{"formula": "Ca₄N₂IBr", "sg": "#166", "xc": "r2SCAN", "static dielectric constant ε0": 13.1}
{"formula": "zinc-blende LiF", "sg": "F-43m", "xc": "r2SCAN+rVV10", "static dielectric constant ε0": 4.1, "observed": "LiF (Fm-3m): static permittivity = 9 (298 K)"}
{"formula": "Os₄GeSi₃", "sg": "#146", "xc": "r2SCAN", "static dielectric constant ε0": 34.0}
{"formula": "tetragonal bismuthyl bromide", "sg": "#129", "xc": "r2SCAN+rVV10", "static dielectric constant ε0": 44.1}
{"formula": "magnesium tellurite molybdate", "sg": "#18", "xc": "r2SCAN+rVV10", "static dielectric constant ε0": 14.4}
{"formula": "lanthanum aluminum oxide", "sg": "#140", "xc": "r2SCAN", "static dielectric constant ε0": 27.1, "observed": "LaAlO3 (phase not stated): static permittivity = 24.2 (single crystal, 77 K)"}
{"formula": "Bi4Re2O13", "sg": "P21", "xc": "r2SCAN+rVV10", "static dielectric constant ε0": 26.1}
{"formula": "tungsten(VI) dioxydibromide", "sg": "#9", "xc": "r2SCAN+rVV10", "static dielectric constant ε0": 10.5}